Simulation summary

optB88-vdW//r2SCAN+rVV10 gives the reaction Mo(CO)6 → Mo(CO)5* + CO* at a full inhibitor layer of 1,3-dimethylimidazol-2-ylidene (bound by IMe → C5H7N2* + ½ H2; 2.6 per nm²), less one molecule per cell, on clean molybdenum (110) surface (lateral cell area: 1.54 nm²) (remark: not checked against measurements) a ΔE_rxn (separated reactants → adsorbed products) of -4.34 eV.
rev-vdW-DF2 gives Al(C2H5)Cl* → AlCl* + C2H5* on Al/Ir-terminated IrAl(110) (remark: this method puts whole depositions too far uphill) a reaction energy with each species adsorbed separately of -0.20 eV.
HSE06-D3(BJ)//r2SCAN+rVV10 gives the reaction O-H* + SiPh(OMe)3 → O-SiPh(OMe)2* + MeOH (SiPh(OMe)3 = trimethoxy(phenyl)silane) on methylated amorphous SiO2 (a model of SiOCH), with 2.8 Si-CH3 and 1.4 OH per nm² (1.45 nm² cell) (remark: not checked against measurements; one patch of a glass that a learned potential made; the slab may have a lower form) a ΔE_rxn (separated reactants → adsorbed products) of -1.15 eV, a ΔE_rxn (separated reactants → separated products) of -0.73 eV, a ΔE_rxn (separated reactants → separated products, surface annealed) of -0.93 eV and a ΔE_des (gaseous product) of 0.43 eV.
RPBE//rev-vdW-DF2 gives the reaction cyclo[C(CH2CH3)CH2CHCHCHCH]* → PhEt* + H* on Ru(0001) (PhEt: ethylbenzene) (remark: not checked against measurements) a reaction energy with each species adsorbed separately of -0.73 eV.
r2SCAN+rVV10//rev-vdW-DF2 gives the reaction CoCp(CO)2* + H* → Co(CO)2* + CpH* on Al/Co-terminated CoAl(110) (remark: this method puts whole depositions too far uphill; the program warned about an electronic state; the energy of spin polarization is rev-vdW-DF2's; the slab's lower magnetic state isn't used) a reaction energy with each species adsorbed separately of 0.09 eV.
rev-vdW-DF2//r2SCAN+rVV10 gives the reaction N-H* + Hf(NMe2)4 → N-Hf(NMe2)3* + HNMe2 (Hf(NMe2)4 = tetrakis(dimethylamido)hafnium) at a full inhibitor layer of 1,2,4-triazole (bound by triazole + NH2* → C2H2N3* + NH3; 3.4 per nm²) on a-Si3N4 with 4.3 NH2/nm² and 4.3 NH/nm² (lateral cell area: 1.16 nm²) (remark: not checked against measurements; its edge-sharing tetrahedra may be unusually reactive; one patch of a glass that a learned potential made; the slab has a lower form) a ΔE_rxn (separated reactants → adsorbed products) of 0.44 eV and a ΔE_rxn (separated reactants → separated products) of -0.16 eV.
r2SCAN+rVV10 gives the reaction [C6H6N]* + MoO2Br2 → Br* + [C6H6N]MoO2Br at a full inhibitor layer of aniline (bound by aniline → C6H6N* + ½ H2; 4.5 per nm²) on pristine (100) surface of TiN (lateral cell area: 1.78 nm²) (remark: not checked against measurements; in the adsorbed product the ligand only bridges to the surface; other bonds change too) a ΔE_rxn (separated reactants → adsorbed products) of 0.05 eV.
r2SCAN+rVV10//rev-vdW-DF2 gives the reaction CH3C(CH)O* + O* → CH3C(C)O* + OH* on Cu(111) (remark: not checked against measurements) a reaction energy with each species adsorbed separately of 0.29 eV.
rev-vdW-DF2//r2SCAN+rVV10 predicts that the reaction O-[C5H13O2Si]* + MoO2Cl2 → O-MoO2Cl* + [C5H13O2Si]Cl at a full inhibitor layer of trimethoxy(propyl)silane (bound by Si(nPr)(OMe)3 + H* → SiC5H13O2* + CH4O; 1.6 per nm²), less one molecule per cell, on amorphous Ta2O5 with 4.7 OH per nm² (1.27 nm² cell) (remark: not checked against measurements; one patch of a glass that a learned potential made; the slab has a lower form) has a ΔE_rxn (separated reactants → adsorbed products) of 0.00 eV.
HSE06-D3(BJ)//r2SCAN+rVV10 predicts that the reaction O-H* + Hf(NMe2)4 → O-Hf(NMe2)3* + HNMe2 (Hf(NMe2)4 = tetrakis(dimethylamido)hafnium) at a full inhibitor layer of butylamine (bound by BuNH2 + OH* → C4H10N* + H2O; 4.2 per nm²) on OH-terminated amorphous HfO2 (6.7 OH nm⁻²) (lateral cell area: 1.19 nm²) (remark: not checked against measurements; a surface atom is drawn up, over an unknown barrier; one patch of a glass that a learned potential made) has a ΔE_rxn (separated reactants → adsorbed products) of 1.22 eV and a ΔE_rxn (separated reactants → separated products) of 1.09 eV.
optB88-vdW//r2SCAN+rVV10 predicts that the reaction Hf(NO3)4 → Hf(NO3)3* + NO3* on amorphous Al2O3 with 7.2 OH per nm² (1.11 nm² cell) (remark: not checked against measurements; one patch of a glass that a learned potential made; other bonds change too; the slab has a lower form) has a ΔE_rxn (separated reactants → adsorbed products, surface annealed) of -1.68 eV.
rev-vdW-DF2 gives the reaction Ti(CH3CH(CH3)O)* → Ti* + CH3CH(CH3)O* on Al-terminated γ-TiAl(110) (remark: this method puts whole depositions too far uphill) a reaction energy with each species adsorbed separately of 0.64 eV.
RPBE//rev-vdW-DF2 predicts that bond scission in CHC* to give CH* and C* on the RhSi(011) slab terminated by Si atoms (structure type MnP, bulk cell with b < a < c) (remark: not checked against measurements) has a reaction energy with each species adsorbed separately of 1.51 eV.
HSE06-D3(BJ)//r2SCAN+rVV10 with a ωB97M-V cluster correction gives the reaction Si-H* + MoOCl4 → Si-MoOCl3* + HCl (ligand exchange on a hydrogen-ended surface) on 2×1-reconstructed Si(100) with each dimer atom terminated by one H (1.18 nm² slab cell) (remark: not checked against measurements) a ΔE_rxn from the separated reactants to the separated products of -0.44 eV, a product-complex energy relative to the separated reactants (products adsorbed, not yet desorbed) of -0.59 eV and a desorption energy of the volatile product of 0.15 eV.
optB88-vdW//rev-vdW-DF2 predicts that CHCHCHCC* → CHCHCH* + C2* on Si-terminated CoSi2(111) (remark: not checked against measurements) has a reaction energy with each species adsorbed separately of 0.54 eV.
RPBE//rev-vdW-DF2 predicts that *CHNH → *CNH + *H on Al3Ta(110) (Al-terminated) (remark: not checked against measurements) has a reaction energy with each species adsorbed separately of 1.18 eV.